First-principles data

Within r2SCAN, BaCd2P2 (space group P-3m1) (remark: doubtful: it includes the strain energy of another functional's geometry) is found to have an E<sub>f</sub> of -0.74 eV per atom.
AlB<sub>2</sub>Sb<sub>3</sub> (space group #156) was studied in r2SCAN, where its DOS within ~0.4 eV of E<sub>F</sub> equals 0.322 states/eV per atom.
Within SevenNet-0 (machine-learned potential), InGaScAlSe<sub>6</sub> (space group #146) is found to have a lowest optical phonon frequency at Γ (imaginary shown as negative) of 30.43 1/cm.
HfPtSi (space group #216) was studied in GW (G0W0 from PBE), where its calculated lowest direct bandgap equals 2.472 eV.
Within r2SCAN, In<sub>3</sub>Bi (space group #225) (at the lattice parameters of Li<sub>3</sub>Bi) is found to have a mean nearest-neighbour distance of 2.893 Å and a mean distance between the indium site and the 8 closest atoms of 2.893 Å.
Within SevenNet-l3i5 (machine-learned potential), Fe2RhCoAl4 (space group P4/mmm) (remark: without LO-TO splitting) is found to have a highest-frequency Γ mode without LO–TO splitting of 404 1/cm.
Ru2RhPt (space group P3m1) (-1.2% uniaxial strain along [1-100]) was studied in PBE (remark: doubtful: the k-mesh, or the interpolation on it, may be too coarse), where its DOS within ~0.2 eV of E<sub>F</sub> equals 1.214 states/eV per atom.
Within SevenNet-0 (machine-learned potential), SrSnTi<sub>2</sub>O<sub>6</sub> (space group #225) is found to have a cell volume per atom of 12.3 Å^3/atom.
Within CHGNet 0.3.0 (machine-learned potential), hexagonal Gd2O3 (space group P-3m1) is found to have a bulk modulus B<sub>0</sub> of 150 GPa. Experiment gives Gd2O3 (C-type cubic, Ia-3) a bulk modulus of 134 GPa (B0' fixed at 4).
Hf<sub>4</sub>Sn<sub>3</sub> (space group #191) was studied in PBEsol, where its cell volume per atom equals 21.4 Å^3/atom.
A 2D form of HfSnO<sub>4</sub> was studied in revPBE, where its calculated lowest direct bandgap equals 3.190 eV.
Within HSE06@PBE, Ca2PbSnF8 (space group P4mm) is found to have a calculated band-gap energy of 4.32 eV.